Computed values

At the DFT-PBEsol level, orthorhombic Sc3Te (space group Cmcm) shows a total magnetic moment per atom of 0.0 μ_B/atom.